Task: estimate the r²SCAN result for Rh (fcc) STGB Σ13 [001] (510).
Answer: shortest Rh–Rh interatomic distance 2.28 angstrom